compound & space group & case & theory & volume [Å³/atom] \\
\hline
Al2 Fe1 Os1 Ta2 & C2/m, No. 12 & - & DFT (r2SCAN) & 14.9 \\
ordered Sb$_2$Te$_{0.5}$Se$_{2.5}$ & P2$_1$/c, No. 14 & - & r2SCAN+rVV10 & 28.9 \\
Ga9 Na7 S16 & P1, No. 1 & - & r2SCAN+rVV10 & 21.4 \\
Cl1 Cu3 S1 & P3m1, No. 156 & spin-unpolarized & r2SCAN+rVV10 & 23.9 \\
Co1 Fe1 Ga1 Ge1 & F$\bar{4}$3m, No. 216 & - & DFT (r2SCAN) & 11.9 \\
As1 Ir15 La16 O48 & P1, No. 1 & - & r2SCANh & 12.7 \\
La2 Mg1 N5 Sc1 Si1 & P$\bar{1}$, No. 2 & - & r2SCAN+rVV10 & 13.1 \\
Ca7 Cl4 Cu6 O12 Y1 & Amm2, No. 38 & - & r2SCAN+rVV10 & 13.5 \\
ScPt7 & I4/mmm & - & DFT (r2SCAN) & 15.6 \\
Mo1 O8 Sb2 & P2$_1$, No. 4 & - & r2SCANh & 11.8 \\
Ag1 In3 Mn3 Pd1 Rh4 & P2$_1$, No. 4 & - & DFT (r2SCAN) & 15.8 \\
O14 Sc7 Y3 & Cm, No. 8 & - & DFT-PBEsol & 11.4 \\